DFT results

Compound & Symmetry & Method & Remark & Excess enthalpy over a mechanical mixture of P4/mmm Y₃ZnAl₂ and P4/mmm Y₃ZnIn₂ [meV/atom] \\
\hline
Y₃ZnAlIn & I4/mmm & WC & doubtful: it includes the strain energy of another functional's geometry & 9.914 \\